{"formula": "ZrAcAsO₂", "sg": "Cmcm", "xc": "r²SCAN", "absorption of a small sphere in water (400 to 700 nm) [μm²/μm³]": 6.7, "absorption of a small sphere in water (700 to 1350 nm) [μm²/μm³]": 4.3}
{"formula": "PdNi₃Mg₃O₈", "sg": "R3̄m", "xc": "r²SCAN+U", "shear modulus [GPa]": 97.1, "Young's modulus [GPa]": 243, "Poisson ratio": 0.25, "density [g/cm³]": 5.39, "hydrostatic bulk modulus [GPa]": 162, "universal anisotropy index": 0.00}
{"formula": "Ir₂GaBiS₆", "sg": "P2₁/m", "xc": "r²SCAN", "calculated band gap [eV]": 1.0}
{"formula": "Au₃CuPt", "sg": "C2/c", "xc": "r²SCAN", "mean Bader charge (Pt) [e]": -0.21, "mean Bader charge (Cu) [e]": 0.45, "mean Bader charge (Au) [e]": -0.08}